Simulation summary

LAK on r2SCAN geometries predicts that an O atom (bonded to 4 In; 3.98 Å from the defect) at interstitial H (charge -1; as a hydroxyl; nearest metals Zn at 2.4 Å, In at 2.6 Å, In at 2.7 Å, Zn at 2.8 Å and In at 2.9 Å) in amorphous ternary oxide containing indium and zinc in a mole ratio of 2 to 1 (remark: such values missed their lab check; a learned potential made the glass; it may ionize in a larger cell; metals trap two of the electrons, and in HSE06 such forms are almost never as stable as charge +1; includes a lasting rearrangement of the glass) has an oxygen-17 quadrupolar coupling C_Q of 1.80 MHz.